Simulation summary

An O atom (bonded to 3 In and 1 Ga; 2.52 Å from the defect) at an O vacancy holding one H (charge -1; as H on metal; the missing O was bonded to 2 In, 1 Ga and 1 Zn; nearest metals In at 1.3 Å, In at 2.1 Å, Ga at 2.3 Å, Zn at 2.7 Å and Ga at 3.4 Å) in amorphous InGaZnO₄ generated with a cooling rate of 3 K/ps was studied in LAK on r2SCAN geometries (remark: such values missed their lab check; a learned potential made the glass; metals trap two of the electrons, and in HSE06 such forms are almost never as stable as charge +1), where its ¹⁷O QCC (C_Q) equals -3.00 MHz.
Within DD-PBE0 on HSE06 geometries, Cr on Hf's site in monoclinic HfO2 [P21/c] (charge -1, spin 3/2, about C1 symmetry, nucleus: O with 1 Cr at 2.04 Å and 2 Hf at 2.05 to 2.12 Å, 2.04 Å from the atom with the most spin) is found to have an isotropic hyperfine interaction with the oxygen-17 nucleus of 3.63 MHz, an electron–nuclear dipolar coupling constant T for ¹⁷O (A∥ = A_iso + 2T) of 1.28 MHz, an e²qQ/h for ¹⁷O of -2.66 MHz and a spin-up minus spin-down electron count in the atom's Voronoi cell of 0.012 electrons.